Task: estimate the HSE06 hybrid DFT result for MoNi$_3$Zn$_2$ (No. 123).
Answer: single-crystal elastic constant C33 229.3 GPa, single-crystal elastic constant C44 122.0 GPa, VRH Poisson's ratio 0.296, speed of sound (longitudinal, polycrystalline) 5.675 km s⁻¹, transverse wave speed c$_T$ in a polycrystalline solid 3.056 km s⁻¹ and Debye temperature from elastic constants 442.6 K

Q: What does HSE06 hybrid DFT give for AlBN$_2$ (No. 160)?
A: The calculated direct gap E$_g$,dir is 5.213 eV.

Task: estimate the evGW@r2SCAN result for Li2NaTaS4 (P-42m) (+4.5% biaxial strain in the (001) plane, other dimensions held).
Answer: calculated direct gap E$_g$,dir 6.851 eV

Q: What does HSE06 hybrid DFT give for BaCu$_2$BP (No. 107)?
A: The calculated energy band gap is 0.00 eV.

Q: What does DFT (PBEsol) give for MgSc$_2$Ag (No. 225)?
A: The intrinsic resistivity at 300 K is 36.9 micro-ohm cm.

Task: estimate the HSE06 hybrid DFT result for BaSrCa$_2$P$_2$O (No. 107) (ε_[001] = +0.5%, uniaxial).
Answer: cell length a 4.596 angstrom, unit cell dimension c 16.37 angstrom, calculated density 3.680 g cm⁻³, mean nearest-neighbour (NN) spacing 2.670 angstrom, shortest P–neighbor distance in the first coordination shell 3.092 angstrom and longest P–neighbour distance in the first coordination sphere 3.386 angstrom

Task: estimate the AM05 result for K$_2$CaSnGeS$_4$ (No. 8).
Answer: cell volume per atom 26.2 Å³ per atom

Q: What does SCAN+rVV10 give for Sn5Ge4C3 (P3m1)?
A: The cell volume per atom is 19.8 Å³ per atom.

Task: estimate the SevenNet-0 (machine-learned potential) result for PtAlSi (P4/nmm).
Answer: cell volume per atom 16.7 Å³ per atom

Q: What does DFT (PBEsol) give for ScBiO$_4$ (No. 15) (keeping the YBiO$_4$ lattice) (remark: without LO-TO splitting)?
A: The ω$_{max}$(Γ) is 561 1/cm.

Task: estimate the r2SCAN meta-GGA result for Ni6In2C (Fm-3m).
Answer: formation energy per atom -0.12 eV per atom

Task: estimate the r2SCAN meta-GGA result for strontium orthogermanate (No. 139) (biaxially strained by +2% in the (001) plane, cell otherwise fixed) (remark: without LO-TO splitting).
Answer: ω$_{max}$(Γ) 565 1/cm

Q: What does DFT (PBEsol) give for GeSi$_5$ (No. 36) (remark: without LO-TO splitting)?
A: The ω$_{max}$(Γ) is 518 1/cm.

Task: estimate the WC result for Hf2Nb2PdIn (Pm).
Answer: cell volume per atom 18.7 Å³ per atom

Q: What does LAK give for Mg6AgZn (I4/mmm)?
A: The density of states within about 0.2 eV of the Fermi energy is 0.287 states/eV per atom.

Task: estimate the r2SCAN meta-GGA result for TaV$_3$Ge$_2$C$_2$ (No. 156).
Answer: formation energy per atom -0.55 eV per atom

Task: estimate the r2SCAN meta-GGA result for TeSO6 (R-3).
Answer: lowest zone-center optical phonon frequency (negative if imaginary) 256.5 1/cm, direction-averaged optical dielectric constant 5.197, orientationally averaged refractive index in the long-wavelength limit 2.280 and birefringence Δn (n$_e$ − n$_o$) 0.195

Task: estimate the LDA (VWN) result for cubic Laves phase NbCo$_2$ ((001)-plane biaxial strain: +3%).
Answer: density of states within about 0.2 eV of the Fermi energy 1.673 states/eV per atom

Task: estimate the PBEsol+SOC result for MoIr$_2$CuAl$_4$ (No. 99).
Answer: density of states within about 0.2 eV of the Fermi energy 0.522 states/eV per atom, largest atomic spin magnetic moment 0.358 Bohr magnetons and maximum absolute local orbital moment 0.011 Bohr magnetons

Q: What does r2SCAN meta-GGA give for shirokshinite (KNaMg$_2$Si$_4$O$_{10}$F$_2$)?
A: The ε(0) is 6.2.

Q: What does DFT (PBEsol) give for Ti2Ge5C7 (R3m) (+2.4% biaxial strain in the (0001) plane)?
A: The energy difference ΔE with respect to the unstrained lattice is 17.00 meV/atom and the direction-averaged in-plane stress σ$_{ip}$ (positive for tension) is 8.898 GPa.

Q: What does ωB97X give for gamma-magnesium orthogermanate?
A: The calculated energy band gap is 10.43 eV.
When Mg2GeO4 (spinel, Fd-3m) is measured, the optical gap is 5.1 eV (film, spectroscopic ellipsometry).

Q: What does MS2 give for HfZr$_2$GeO$_8$ (No. 10) (keeping the HfTi$_2$GeO$_8$ lattice)?
A: The calculated direct gap E$_g$,dir is 3.292 eV.

Task: estimate the OFR2 result for PdLiIn2 (Fm-3m).
Answer: density of states within about 0.2 eV of the Fermi energy 0.261 states/eV per atom and average Fermi velocity 10.51 10⁵ m/s